First-principles data

| Compound | System | Theory | Remark | Height above the sheet's mid-plane [Å] |
|---|---|---|---|---|
| one W atom on a substrate-free 1T-HfSe2 single layer with an isolated Se vacancy in the upper atomic plane of Se | binding site reached from above the sheet | r2SCAN+rVV10 | this method missed its lab check | 1.99 |
| Na single atom on a free-standing 1H-TaS2 monolayer with a single O-for-S substitution in the top S layer | binding site reached from above the sheet | rev-vdW-DF2 | the same calculation in r2SCAN+rVV10 missed its lab check | 3.12 |